First-principles data

## Ru4NiPd3P4 (P-43m)
PBEsol results
modulus of rigidity (Hill average): 92.21 GPa
polycrystalline Young's modulus (Hill): 244.9 GPa
largest normal-mode wavenumber at the simulation cell's Brillouin-zone center: 425.5 cm^-1
excess enthalpy over a mechanical mixture of F-43m RuPdP and F-43m RuNiP: 11.57 meV per atom
Poisson's ratio νH in the Hill approximation: 0.328
polycrystalline longitudinal sound velocity: 6.285 km/s

## NiB2 (P63/mmc)
OFR2 results
computed band gap: 0.00 eV

## Y3Zn2Ga (P4/mmm)
SevenNet-0 (machine-learned potential) results
E_f: -0.47 eV/atom

## TaPt3Zn2 (P4/mmm)
PBEsol results
E_f: -0.62 eV/atom